First-principles data

Mg₂Hg₂TeSe₃ [C2, monoclinic] | DD-r2SCANH with spin-orbit coupling | difference between the lowest direct and fundamental band gaps (E_dir − Eg) in DD-r2SCANH: 0.00 eV
ZnBe₃Se₄ [P4̄3m, cubic] | DD-r2SCANH with spin-orbit coupling | difference between the lowest direct and fundamental band gaps (E_dir − Eg) in DD-r2SCANH: 0.00 eV
cubic BAs [F-43m] | DD-r2SCANH with spin-orbit coupling | difference between the lowest direct and fundamental band gaps (E_dir − Eg) in DD-r2SCANH: 2.00 eV
α-Zn₃V₂O₈ | DD-r2SCANH with spin-orbit coupling | difference between the lowest direct and fundamental band gaps (E_dir − Eg) in DD-r2SCANH: 0.07 eV
Na₂In₂GeS₆ [Cc, monoclinic] | DD-r2SCANH with spin-orbit coupling | difference between the lowest direct and fundamental band gaps (E_dir − Eg) in DD-r2SCANH: 0.00 eV
RuMo2Se4 [P-1] | DD-r2SCANH with spin-orbit coupling | difference between the lowest direct and fundamental band gaps (E_dir − Eg) in DD-r2SCANH: 0.00 eV
LaCuSe₂ [P2₁/c, monoclinic] | DD-r2SCANH with spin-orbit coupling | difference between the lowest direct and fundamental band gaps (E_dir − Eg) in DD-r2SCANH: 0.00 eV
MgZn4Se5 [I-4] | DD-r2SCANH with spin-orbit coupling | difference between the lowest direct and fundamental band gaps (E_dir − Eg) in DD-r2SCANH: 0.00 eV
NaGeN [P6₃mc, hexagonal] | DD-r2SCANH with spin-orbit coupling | difference between the lowest direct and fundamental band gaps (E_dir − Eg) in DD-r2SCANH: 0.42 eV
CdSeO₃ [Pnma, orthorhombic] | DD-r2SCANH with spin-orbit coupling | difference between the lowest direct and fundamental band gaps (E_dir − Eg) in DD-r2SCANH: 0.15 eV
BiGaTeO₆ [P312, trigonal] | DD-r2SCANH with spin-orbit coupling | difference between the lowest direct and fundamental band gaps (E_dir − Eg) in DD-r2SCANH: 0.03 eV
scheelite LiYF₄ | DD-r2SCANH with spin-orbit coupling | difference between the lowest direct and fundamental band gaps (E_dir − Eg) in DD-r2SCANH: 0.00 eV
AlAsO4 [I-4] | DD-r2SCANH with spin-orbit coupling | difference between the lowest direct and fundamental band gaps (E_dir − Eg) in DD-r2SCANH: 0.00 eV
KIO₃ [R3c, rhombohedral] | DD-r2SCANH with spin-orbit coupling | difference between the lowest direct and fundamental band gaps (E_dir − Eg) in DD-r2SCANH: 0.00 eV
CdBeO₂ [I4̄2d, tetragonal] | DD-r2SCANH with spin-orbit coupling | difference between the lowest direct and fundamental band gaps (E_dir − Eg) in DD-r2SCANH: 0.09 eV
Li₂Ca₂Si₅O₁₃ [P1̄, triclinic] | DD-r2SCANH | difference between the lowest direct and fundamental band gaps (E_dir − Eg) in DD-r2SCANH: 0.01 eV
Ti₃GeO₈ [I4̄2m, tetragonal] | DD-r2SCANH with spin-orbit coupling | difference between the lowest direct and fundamental band gaps (E_dir − Eg) in DD-r2SCANH: 0.06 eV
Sr₂YNbO₆ [Fm3̄m, cubic] | DD-r2SCANH with spin-orbit coupling | difference between the lowest direct and fundamental band gaps (E_dir − Eg) in DD-r2SCANH: 0.00 eV
SrUO₂(SeO₃)₂ [P1̄, triclinic] | DD-r2SCANH with spin-orbit coupling | difference between the lowest direct and fundamental band gaps (E_dir − Eg) in DD-r2SCANH: 0.01 eV
alpha-GaPO₄ | DD-r2SCANH with spin-orbit coupling | difference between the lowest direct and fundamental band gaps (E_dir − Eg) in DD-r2SCANH: 0.12 eV
CsLiZnS₂ [I4̄m2, tetragonal] | DD-r2SCANH with spin-orbit coupling | difference between the lowest direct and fundamental band gaps (E_dir − Eg) in DD-r2SCANH: 0.00 eV
Cu2BeGeSe4 [I-4] | DD-r2SCANH with spin-orbit coupling | difference between the lowest direct and fundamental band gaps (E_dir − Eg) in DD-r2SCANH: 0.06 eV
KAgO [I4/mmm, tetragonal] | DD-r2SCANH with spin-orbit coupling | difference between the lowest direct and fundamental band gaps (E_dir − Eg) in DD-r2SCANH: 0.03 eV
MgSe₂O₅ [Pbcn, orthorhombic] | DD-r2SCANH with spin-orbit coupling | difference between the lowest direct and fundamental band gaps (E_dir − Eg) in DD-r2SCANH: 0.00 eV